Computed values

Formula & Space group & Case & Functional & Remark & Result \\
\hline
AlCoGa & F-43m & - & r2SCAN & - & stiffness matrix element C44 51.41 GPa; isotropic Poisson ratio (VRH) 0.330; speed of sound (longitudinal, polycrystalline) 5.819 km s⁻¹; speed of sound (shear waves, polycrystal) 2.932 km s⁻¹; Debye characteristic temperature from elastic data 398.9 K \\
O₆WYbZr & P4mm & - & PBE & - & formation energy -2.79 eV per atom \\
ordered MoSe₁.₂₅Te₀.₇₅ & Pm & - & PBE+D3(BJ) & - & volume 21.5 Å³/atom \\
Br₆Cs₂PbZn & Pmm2 & - & HSE06@PBE & - & calculated band-gap energy 2.43 eV \\
ReS₄W & - & sheet & LDA & - & work function 4.58 eV \\
GeN₄Si₂ & Pm & under uniaxial strain of -3% in the [100] direction & SevenNet-0+D3(BJ) (machine-learned potential) & - & volume 10.9 Å³/atom \\
AlBBiPd₆ & P-6 & - & PET-OMat-S (machine-learned potential) & without LO-TO splitting & highest Γ-point phonon frequency 389 1/cm \\
AlFe₂O₄ spinel & Fd-3m & (111) biaxial strain, ε = -1.5% & PBEsol & - & near-Fermi-level density of states (DOS, window half-width ≈ 0.4 eV) 0.469 states/eV per atom; spin polarisation near the Fermi level -58.61 %; largest atomic spin magnetic moment 3.854 μ_B; E(ε) − E(0) 4.667 meV/atom; direction-averaged in-plane stress σ_ip (positive for tension) -4.803 GPa \\